DFT results

When Ag1 I4 La1 O12 in #9 is calculated with r2SCAN+D4, the ρ is 5.44 g/cm3 and the E_compound − E_competing phases is 2 meV atom⁻¹.